Computed values

Q: What does PBEsol ΔSCF on r²SCAN geometries give for Al on Zn's site in wurtzite ZnO [P63mc] (charge +1, atom: O with 1 Al at 1.79 Å and 3 Zn at 2.05 to 2.06 Å, 1.8 Å from the defect) (remark: such values missed their lab check)?
A: The O 1s XPS chemical shift relative to the defect-free host is 0.92 eV.

Q: What does HSE06 ΔSCF on r²SCAN geometries give for an O atom (of a hydroxyl; neighbours Ga at 1.85 Å (which has 4 O), In at 2.11 Å (5 O); H at 1.020 Å; 1.02 Å from the defect) at interstitial H (charge +1; as a hydroxyl; nearest metals In at 2.4 Å, Ga at 2.5 Å, Ga at 2.6 Å, Ga at 2.8 Å and Ga at 3.0 Å) in In-Ga-Zn oxide (amorphous, 1:4:1 metal atomic ratio) (remark: a learned potential made the glass; without the cell's charged background, about 0.2 eV higher per unit of positive charge)?
A: The XPS chemical shift ΔEb of the O 1s level relative to its mean in the defect-free film is 1.19 eV.

Q: What does HSE06 ΔSCF on r²SCAN geometries give for Au_Hf in ordered Hf0.5Zr0.5O2 [Pc, no. 7] (polar orthorhombic phase, Hf and Zr in alternate (001) planes, charge -1, atom: O with 1 Au at 2.00 Å, 1 Hf at 2.14 Å and 1 Zr at 2.18 Å, 2.0 Å from the defect) (remark: such values missed their lab check)?
A: The O 1s core-level shift relative to the same site in the perfect crystal is 0.13 eV and the O 1s binding energy minus its site-averaged value in the defect-free lattice is -0.11 eV.

Q: What does HSE06 ΔSCF on r²SCAN geometries give for an O atom (neighbours In at 2.13 Å (which has 5 O), In at 2.14 Å (5 O), In at 2.21 Å (6 O), In at 2.24 Å (6 O); 3.0 Å from the defect) at interstitial H (charge -1; as H on metal; nearest metals In at 2.0 Å, In at 2.0 Å, Zn at 2.4 Å, Zn at 2.8 Å and In at 3.6 Å) in In-Ga-Zn oxide (amorphous, 5:1:3 metal atomic ratio) (remark: not checked against measurements; a learned potential made the glass; usually not the lowest form at this charge; without the cell's charged background, about 0.2 eV higher per unit of positive charge)?
A: The XPS chemical shift ΔEb of the O 1s level relative to its mean in the defect-free film is 0.01 eV.